Computed values

LiTlTe (space group Pnma) by r2SCAN+rVV10 → ΔH_f -0.74 eV atom⁻¹
Sc2B (space group R-3m) by GGA-PBEsol → ΔH_f -0.04 eV atom⁻¹
Yb3LuPd4 (space group Im-3m) by r²SCAN → ΔH_f -0.85 eV atom⁻¹
MoTcSb (space group F-43m) by r²SCAN → ΔH_f 0.03 eV atom⁻¹